{"compound": "amorphous indium gallium oxide with an atomic In:Ga ratio of 2:1", "system": "In atom (bonded to 5 O; 3.95 Å from the defect) at interstitial H (charge +1; as a hydroxyl; nearest metals In at 2.4 Å, In at 2.4 Å, In at 2.7 Å, Ga at 2.7 Å and Ga at 2.9 Å)", "method": "HSE06 on r²SCAN geometries", "remark": "such values missed their lab check, which had only other elements; a learned potential made the glass; the sign means little, as η is near 1", "nuclear quadrupole interaction constant C_Q(¹¹⁵In) [MHz]": 202}
{"compound": "amorphous indium zinc oxide with an atomic In:Zn ratio of 2:1", "system": "In atom (neighbours O at 2.08, 2.11, 2.14, 2.29, 2.38 and 2.53 Å; nearest metal In at 3.15 Å; 2.24 Å from the defect) at an O vacancy (charge +2; the missing O was bonded to 3 In; nearest metals In at 2.0 Å, In at 2.0 Å, In at 2.2 Å, In at 3.4 Å and In at 3.4 Å)", "method": "HSE06 on r²SCAN geometries", "remark": "such values missed their lab check, which had only other elements; a learned potential made the glass", "nuclear quadrupole interaction constant C_Q(¹¹⁵In) [MHz]": 224, "quadrupole asymmetry parameter η": 0.58}
{"compound": "amorphous phase of In-Ga-Zn-O with 3:2:1 cation stoichiometry", "system": "In atom (bonded to 5 O; 3.97 Å from the defect) at interstitial H (charge -1; as a hydroxyl; nearest metals Ga at 2.4 Å, In at 2.8 Å, In at 3.0 Å, In at 3.2 Å and Ga at 3.2 Å)", "method": "LAK on r²SCAN geometries", "remark": "such values missed their lab check, which had only other elements; a learned potential made the glass; it may ionize in a larger cell; metals trap two of the electrons, and in HSE06 such forms are almost never as stable as charge +1; includes a lasting rearrangement of the glass", "nuclear quadrupole interaction constant C_Q(¹¹⁵In) [MHz]": 219}
{"compound": "amorphous indium zinc oxide with an atomic In:Zn ratio of 1:1", "system": "In atom (bonded to 5 O; 2.90 Å from the defect) at interstitial H (charge -1; as a hydroxyl; nearest metals In at 2.6 Å, Zn at 2.6 Å, In at 2.6 Å, In at 2.9 Å and Zn at 2.9 Å)", "method": "r2SCAN", "remark": "such values missed their lab check, which had only other elements; a learned potential made the glass; metals trap two of the electrons, and in HSE06 such forms are almost never as stable as charge +1; includes a lasting rearrangement of the glass", "nuclear quadrupole interaction constant C_Q(¹¹⁵In) [MHz]": 369, "quadrupole asymmetry parameter η": 0.16}
{"compound": "amorphous-phase In2O3", "system": "In atom (bonded to 6 O; 3.29 Å from the defect) at interstitial H (charge -1; as H on metal; nearest metals In at 1.9 Å, In at 2.1 Å, In at 2.9 Å, In at 3.3 Å and In at 3.4 Å)", "method": "r2SCAN", "remark": "such values missed their lab check, which had only other elements; a learned potential made the glass; usually not the lowest form at this charge", "nuclear quadrupole interaction constant C_Q(¹¹⁵In) [MHz]": -175, "quadrupole asymmetry parameter η": 0.69}